Computed values

crystal; space group; case; functional; remark; result
dimagnesium silicide; Fm-3m; Mg_Si× center, 48-atom cell, Si-rich; r²SCAN; -; E_form 3.55 eV
In₃Al₂P₃Sb₂; R3m; (11-20)-oriented surface, 6.3 Å film; HSEsol; -; computed bandgap 0.89 eV
LaIrAl2; R3m; (11-20) surface, 4.4 Å film; LDA; -; density of states within about 0.2 eV of the Fermi energy 0.809 states/eV per atom
Ca₂LaRuO₆; Pc; Na_Ca center (6-fold site), 1 in 8; r2SCAN+D3(BJ); "not the ground state; doubtful: it includes the strain energy of another functional's geometry"; substitutional energy 3.98 eV
KGdPdO₃; C2/m; (100)-oriented surface, 18.8 Å film; TASK; -; magnetic moment 1.17 μB/atom
InAlPSb; Cm; V_P× center (site 2 of 4), 32-atom cell; HSE06; doubtful: a hybrid seldom loses a moment, so this one has probably kept a false state from its start; "computed energy gap between occupied and unoccupied states 0.000 eV; total spin moment ms of the cell 0.000 μ_B; highest spin magnetic moment among all atomic sites 0.000 μ_B"
Hf₆NO; P-31c; P_N center, 1 in 4; r2SCAN+SOC; doubtful: it includes the strain energy of another functional's geometry; substitutional energy 2.51 eV
CsCr₅S₈; C2/m; Cl_S center (site 1 of 4), 6.25% Cl; r2SCAN+rVV10; not the ground state; "total spin moment ms of the cell 31 μ_B; highest spin magnetic moment among all atomic sites 3.066 μ_B"